At the r²SCAN+rVV10 level, TlInI2 (Pmma, #51) shows a reaction energy for release of solid iodine of 1.02 eV per I atom and a first-step mass loss due to I release of 22.1 %.